First-principles data

| formula | symmetry | system | functional | result |
|---|---|---|---|---|
| C₃V₂W | I4/mmm, #139 | keeping the Ta₂WC₃ lattice | DFT (PBE) | ⟨d_NN⟩ 2.144 Å; ⟨d⟩ from the V site to its 6 NNs 2.222 Å |
| PtCu3 | R-3m | - | DFT (PBEsol) | density ρ 12.76 g/cm^3; ⟨d_NN⟩ 2.535 Å; unit cell dimension a 2.644 Å; lattice constant c 24.87 Å; ⟨d⟩ from the Cu site to its 12 NNs 2.597 Å |
| CGeSn₆ | Cm, #8 | - | DFT (r2SCAN) | enthalpy of formation 0.40 eV atom⁻¹ |
| L12 MnNi3 | Pm-3m | - | SevenNet-l3i5 (machine-learned potential) | VRH shear modulus G 70.03 GPa; Hill Young's modulus E_H 186.1 GPa; elastic stiffness c11 235.3 GPa; elastic stiffness c12 153.6 GPa; elastic stiffness c44 100.5 GPa; ν_VRH 0.329 |